Simulation summary

Co2Al3Si [Fd-3m], point defect Al_{Si}⁰, 24-atom supercell, elemental reference states / HSE06 (remark: doubtful: it includes the strain energy of another functional's geometry) / defect formation energy 0.06 eV